Task: estimate the r2SCAN result for Mg2(PO4)(OH)·3H2O (P21/c).
Answer: zz component of the P electric-field-gradient tensor in its principal axis system 0.37 ×10²¹ V/m² and (Vxx − Vyy)/Vzz at the P site 0.58

Q: What does r2SCAN give for Ba₃B₁₀O₁₇Br₂ (C2/c)?
A: The zz component of the Br electric-field-gradient tensor in its principal axis system is 8.20 ×10²¹ V/m², the (Vxx − Vyy)/Vzz at the Br site is 0.96, the abs(CQ) for Br is 61.2 MHz and the highest Br NQR frequency is 35.0 MHz.

Q: What does r2SCAN give for Y₂RhGeSi (C2/m)?
A: The zz component of the Si electric-field-gradient tensor in its principal axis system is 2.69 ×10²¹ V/m² and the (Vxx − Vyy)/Vzz at the Si site is 0.98.

Q: What does r2SCAN+rVV10 give for Sr₂CaPt (Cmcm)?
A: The zz component of the Sr electric-field-gradient tensor in its principal axis system is 2.79 ×10²¹ V/m², the (Vxx − Vyy)/Vzz at the Sr site is 0.22, the abs(CQ) for Sr is 20.6 MHz, the highest Sr NQR frequency is 3.42 MHz, the zz component of the Ca electric-field-gradient tensor in its principal axis system is 2.69 ×10²¹ V/m² and the (Vxx − Vyy)/Vzz at the Ca site is 0.31.